Computed values

* 4H-SiC in P6_3mc, No. 186, B-H pair (B_Si–H_i), 4H polytype, charge 0, on the Si site with 4 C at 1.89 to 1.90 Å, atom: B with 3 C at 1.65 Å, part of the defect: r2SCAN ΔSCF (remark: such values missed their lab check, which had only other elements) B 1s binding energy minus that of boron substituting for silicon in charge state -1 1.07 eV, initial-state contribution to the B 1s core-level shift relative to substitutional B on the Si site in charge state -1 0.94 eV, final-state relaxation contribution to the B 1s BE shift (reference: B on the Si sublattice at charge -1) 0.13 eV
* c-BN, substitutional S impurity at the N site (S_N), charge +1, atom: B with 3 N at 1.53 Å and 1 S at 1.78 Å, 1.8 Å from the defect: HSE06 ΔSCF on r2SCAN geometries (remark: such values missed their lab check, which had only other elements) B 1s binding energy shift with respect to the pristine bulk 0.58 eV
* (0001) surface of β-Si3N4 with NH2 and NH coverages of 6.0 and 6.0 nm⁻², B atom (bonded to 3 C, and to N of the surface) of intact adsorbed BMe3, surface coverage 0.67 nm⁻²: HSE06 ΔSCF on r2SCAN+rVV10 geometries (remark: not checked against measurements) core-level B 1s binding-energy shift (relative to B bonded to 3 C in gaseous BMe3) -3.79 eV
* low-cristobalite SiO2 (101) facet terminated by single silanols at 4.9/nm², B atom (in B2H5; bonded to 3 H and B, and to O of the surface) of the adsorbed product of the step O-H* + B2H6 → O-B2H5* + H2, surface coverage 0.61 nm⁻²: HSE06 ΔSCF on r2SCAN+rVV10 geometries (remark: not checked against measurements; the product may have lower forms) B 1s XPS chemical shift referenced to the B atom bonded to B and 4 H in the free B2H6 molecule 0.91 eV
* Si, B-Li pair (B_Si–Li_i), charge 0, atom: B with 4 Si at 2.09 to 2.13 Å and 1 Li at 2.20 Å, part of the defect: PBEsol ΔSCF on r2SCAN geometries (remark: such values missed their lab check, which had only other elements; one k-point can split like atoms by about 0.3 eV) B 1s binding energy minus that of boron substituting for silicon in charge state -1 0.61 eV
* cubic BAs in F-43m, Zn on B's site, charge -1, atom: B with 4 As at 2.05 to 2.08 Å, 3.4 Å from the defect: r2SCAN ΔSCF (remark: such values missed their lab check, which had only other elements) B 1s binding energy shift with respect to the pristine bulk -0.43 eV, initial-state component of the boron 1s XPS chemical shift, referenced to the defect-free host -0.43 eV, screening contribution to the B 1s binding-energy shift with respect to the pristine crystal 0.00 eV
* RuAl(110) (clean surface), B atom (bonded to 4 H and B, and to Ru of the surface) of intact adsorbed B2H6, surface coverage 1.00 nm⁻²: PBEsol ΔSCF on r2SCAN+rVV10 geometries (remark: not checked against measurements; at best metastable, as a reacted form is lower) B 1s XPS chemical shift vs. B bonded to 4 H and B in B2H6 vapor with the adsorbate-free substrate's work function added -2.17 eV
* hydroxylated α-Al2O3(0001) surface with 15.3 bridging OH groups per nm², B atom (bonded to 3 Br, and to O of the surface) of intact adsorbed BBr3, surface coverage 0.73 nm⁻²: HSE06 ΔSCF on r2SCAN+rVV10 geometries (remark: not checked against measurements; a bond of the surface opens) B 1s binding energy shift relative to B bonded to 3 Br in gas-phase BBr3 -2.44 eV